Simulation summary

compound & system & theory & remark & result \\
\hline
Si$_{0.5}$Ge$_{0.5}$(100)-(2×1), with one H on each dimer atom & etch step (*Ge)2(*GeH)SiH + H(g) → (*Ge)2SiH2 + *GeH• (H• breaking the Si-Ge dimer bond, from the Si side), at a site where one Si atom starts bonded to H at 1.49, Ge at 2.38, Ge at 2.39, Ge at 2.44 Å, 1.22 nm² cell & r2SCAN+rVV10 & one random arrangement of the alloy & new silicon–hydrogen bond length in the product 1.49 angstrom \\
Si(100)-(2×1), with one Cl on each dimer atom & etch step (*Si)2(*SiCl)SiCl + H(g) → Si-H-Si, with the radical bridging the two atoms whose bond has parted (H• breaking the Si-Si back bond), 1.18 nm² cell & r2SCAN+rVV10 & its electronic state is in doubt & new silicon–hydrogen bond length in the product 1.64 angstrom \\
α-cristobalite SiO$_2$(101) with 4.9 single Si-OH groups per nm² & reaction O-SiH2(NEt2)* → O-SiH3* + EtN=CHMe (β-hydride elimination; following O-H* + SiH2(NEt2)2 → O-SiH2(NEt2)* + HNEt2; the grafted Si is bonded to one O of the surface), 1.63 nm² cell & r2SCAN+rVV10 & - & interatomic distance of the newly created Si-H bond in the reaction product 1.48 angstrom \\